Calculated properties

[r²SCAN] ordered Na0.5Li0.5SnI3 (R3) (remark: doubtful): me* = 0.54 m₀
[r²SCAN+rVV10] PdO2 (P63mc): me* = 0.77 m₀
[LAK] Rb5NaO2Te (P4/mmm): me* = 0.42 m₀
[optB88-vdW] Sr2PCl (R-3m), constrained to the Ba2PCl lattice: me* = 0.26 m₀